Simulation summary

compound & symmetry & method & remark & formation energy [eV/atom] \\
\hline
Al3 Co1 Ni1 Ru1 & P4mm & DFT-LDA & - & -0.68 \\
CuAgGe4P6 & Cm & DFT-LDA & doubtful: it includes the strain energy of another functional's geometry & 0.00 \\
Ge2 Pd1 Pt5 Si1 & Amm2 & HSE & - & -0.70 \\
InGaPBi & P2221 & HSE & doubtful: it includes the strain energy of another functional's geometry & -0.11 \\
Bi1 Ga3 In1 P3 & R3m & MACE-MPA-0 (machine-learned potential) & - & -0.23 \\
La1 Mg1 Rh1 Si2 & I-4m2 & r2SCAN+rVV10 & - & -0.78 \\
Cr6 S1 & P-31m & r2SCAN+rVV10 & - & 0.58 \\
Na2 O4 P1 Tl1 & I-42m & GGA-PBEsol & - & -1.97 \\
Ag1 Al1 Ga4 Te8 & P-42m & DFT-LDA & - & -0.28 \\
Al1 Co1 H2 O4 & Cm & r2SCAN+rVV10 & - & -1.90 \\
Mn3Co & Pm-3m & mBEEF & doubtful & 0.43 \\
Mg2LaTaO6 & R-3 & GAM & - & -2.48 \\